Computed values

DFT-r2SCAN predicts that the (100) surface of WTiO5 (Pmn21) (7.6-Å-thick slab) (remark: doubtful: it includes the strain energy of another functional's geometry) has a γ_surf of 0.6 J m⁻². DFT-r2SCAN predicts that the (10-10) surface of ThNa2F6 (P-62m) (5.2-Å-thick slab) has a γ_surf of 0.4 J m⁻². optB88-vdW predicts that the (001) surface of Pt2Mo (Immm) (12.4-Å-thick slab) (remark: doubtful: it includes the strain energy of another functional's geometry) has a γ_surf of 2.5 J m⁻². DFT-r2SCAN predicts that the (110) surface of ordered Zr0.5Hf0.5N (P4/mmm) (6.8-Å-thick slab) has a γ_surf of 1.6 J m⁻². DFT-r2SCAN predicts that the (10-10) surface of YNiAl (P-62m) (12.1 Å film) (remark: doubtful: it includes the strain energy of another functional's geometry) has a γ_surf of 1.6 J m⁻². rSCAN predicts that the (11-20) surface of Al3PAsSb (P3m1) (8.2-Å-thick slab) (remark: doubtful: it includes the strain energy of another functional's geometry) has a γ_surf of 0.7 J m⁻². r2SCAN+D3(BJ) predicts that the (11-20) surface of Li4SrCTe (R3m) (10.6-Å-thick slab) (remark: doubtful: it includes the strain energy of another functional's geometry) has a γ_surf of 0.4 J m⁻². DFT-PBEsol predicts that the (101) surface of NiMo (P4/nmm) (10.9-Å-thick slab) (remark: doubtful: it includes the strain energy of another functional's geometry) has a γ_surf of 3.0 J m⁻². DFT-r2SCAN predicts that the (10-10) surface of wurtzite InSb (P63mc) (15.9-Å-thick slab) has a γ_surf of 0.4 J m⁻². DFT (LDA) gives the (11-20) surface of Al3BAs4 (R3m) (9.6-Å-thick slab) a γ_surf of 0.7 J m⁻². DFT-r2SCAN gives the (101) surface of LaNi2As2 (I4/mmm) (11.4 Å film) a γ_surf of 1.0 J m⁻². rigid-ion Morse (force field) gives the (010) surface of baddeleyite (ZrO2) (10.5-Å-thick slab) a γ_surf of 3.9 J m⁻². When ZrO2 (monoclinic, P21/c) is measured, the mean surface energy is 1.9 J/m² (surface enthalpy, derived from calorimetric data). DFT-PBE predicts that the (010) surface of AgCuS (Cmcm) (13.7 Å film) has a γ_surf of 0.3 J m⁻². PET-MAD-S 1.6 (machine-learned potential) predicts that the (010) surface of ordered Al0.75Ga0.25P (Cm) (5.8-Å-thick slab) has a γ_surf of 0.9 J m⁻². DFT-PBE predicts that the (10-10) surface of MnNbC2 (P63/mmc) (4.9 Å film) (remark: doubtful: it includes the strain energy of another functional's geometry) has a γ_surf of 2.0 J m⁻². DFT (LDA) gives the (0001) surface of C40 CrSi2 (8.4-Å-thick slab) (remark: doubtful: it includes the strain energy of another functional's geometry) a γ_surf of 2.2 J m⁻². r2SCAN+rVV10 gives the (010) surface of ZrMoIr2Si2 (Pmc21) (14.5 Å film) (remark: doubtful: it includes the strain energy of another functional's geometry) a γ_surf of 2.9 J m⁻². DFT-PBEsol gives the (110) surface of RuCoSi2 (P4/mmm) (6.1 Å film) a γ_surf of 1.4 J m⁻². WC predicts that the (110) surface of AlCuTi2 (Pmmm) (4.6-Å-thick slab) (remark: doubtful: it includes the strain energy of another functional's geometry) has a γ_surf of 1.9 J m⁻². DFT-PBEsol gives the (11-20) surface of ordered Sn0.5Ge0.5Te (R3m) (8.6-Å-thick slab) a γ_surf of 0.3 J m⁻². DFT-PBE predicts that the (10-10) surface of AlGa2N3 (P-3m1) (7.7 Å film) has a γ_surf of 2.7 J m⁻². PET-OMat-S (machine-learned potential) predicts that the (010) surface of ordered PtGe0.5Si0.5 (Pmc21) (12.0-Å-thick slab) has a γ_surf of 1.5 J m⁻². SevenNet-0 (machine-learned potential) predicts that the (001) surface of NaCl-type BiSc (18.0-Å-thick slab) has a γ_surf of 0.5 J m⁻². optB88-vdW predicts that the (001) surface of rock-salt ZrN (Fm-3m) (9.1 Å film) (remark: doubtful: it includes the strain energy of another functional's geometry) has a γ_surf of 1.7 J m⁻². DFT-PBEsol predicts that the (11-20) surface of ordered Ga0.2Al0.8As0.6Sb0.4 (R3m) (4.2-Å-thick slab) has a γ_surf of 0.5 J m⁻². DFT-PBE predicts that the (001) surface of NiB (Cmcm) (6.0 Å film) has a γ_surf of 2.5 J m⁻². PET-OMAD-S (machine-learned potential) gives the (11-20) surface of GeSi3C3Sn (P3m1) (8.5 Å film) a γ_surf of 1.0 J m⁻². rigid-ion Morse (force field) predicts that the (11-20) surface of Mg3ZnO4 (R-3m) (4.5 Å film) has a γ_surf of 2.0 J m⁻². DFT-r2SCAN predicts that the (110) surface of L10 CoPt (P4/mmm) (7.6 Å film) (remark: doubtful: it includes the strain energy of another functional's geometry) has a γ_surf of 2.3 J m⁻². SCAN predicts that the (100) surface of BaClBr (P4/nmm) (4.9-Å-thick slab) (remark: doubtful: it includes the strain energy of another functional's geometry) has a γ_surf of 0.2 J m⁻². PET-OMat-S (machine-learned potential) gives the (0001) surface of alpha-Zr (15.5-Å-thick slab) a γ_surf of 1.8 J m⁻². In experiments on Zr (α (hcp), P63/mmc), the mean surface energy is 1.9 J/m². DFT (LDA) predicts that the (100) surface of Cu2As (P4/nmm) (9.6-Å-thick slab) (remark: doubtful: it includes the strain energy of another functional's geometry) has a γ_surf of 1.1 J m⁻².